{"compound": "GaAl2AsSb2", "space_group": "No. 8", "system": "neutral gallium on the arsenic site (Ga_As), 36-atom cell", "method": "DFT-HSE06", "calculated widest gap near the Fermi level [eV]": 0.765, "calculated gap between filled and empty levels [eV]": 0.000}
{"compound": "ordered GaTe0.375Se0.625", "system": "two-dimensional (2D) nanosheet", "method": "mBEEF", "remark": "doubtful", "ionization potential [eV]": 5.98}
{"compound": "Mg3VO4", "space_group": "No. 221", "method": "PBEsol+DMFT", "largest lasting moment of a d shell in the paramagnet [μB]": 2.914, "largest instantaneous moment of a d shell [μB]": 2.990}
{"compound": "Ni3Cu", "space_group": "No. 12", "system": "(010)-oriented surface, 7.4 Å film", "method": "vdW-DF2", "density of states within about 0.2 eV of the Fermi level [states/eV per atom]": 1.292, "spin polarisation near the Fermi level [%]": -71.07, "largest spin moment on one atom [μB]": 0.635}
{"compound": "TiIrSi", "space_group": "No. 62", "system": "neutral iridium on the silicon site (Ir_Si), 24-atom cell", "method": "r2SCAN+D3(BJ)-ATM", "density of states within about 0.4 eV of the Fermi level [states/eV per atom]": 0.576}
{"compound": "Zr2RuPt3Si4", "space_group": "No. 115", "method": "r2SCAN+SOC", "density of states within about 0.4 eV of the Fermi level [states/eV per atom]": 0.323}
{"compound": "Ba3SrNi2H8", "space_group": "No. 38", "method": "vdW-DF3-opt2", "remark": "doubtful", "hole mass (harmonic mean over directions) [m_e]": 1.252}
{"compound": "SnPtSe4", "space_group": "P-3m1", "system": "W substituting for Sn, 1 in 4", "method": "optB88-vdW", "density of states within about 0.4 eV of the Fermi level [states/eV per atom]": 0.342}
{"compound": "BaCuSn", "space_group": "No. 12", "system": "(110)-oriented surface, 12.4 Å film", "method": "DFT-PBEsol", "surface energy [J/m2]": 0.84}
{"compound": "Fe2Pt2Ni3", "space_group": "No. 139", "method": "DFT-r2SCAN", "magnetic moment [μB/atom]": 1.24}
{"compound": "cubic niobium carbide", "method": "SG4", "density of states within about 0.4 eV of the Fermi level [states/eV per atom]": 0.357}
{"compound": "Co2Ni2PdSi10", "space_group": "Imm2", "method": "PET-OMat-S (machine-learned potential)", "shear modulus (Hill average) [GPa]": 39.44, "Young's modulus (Hill average) [GPa]": 108.6, "highest zone-centre vibration of the computed cell [cm⁻¹]": 400.6, "energy of mixing from Co2Ni3Si10 and Co2Pd3Si10 in the Immm structure [meV/atom]": 4.286, "Poisson's ratio (Hill average)": 0.377, "longitudinal speed of sound in a polycrystal [km/s]": 6.278}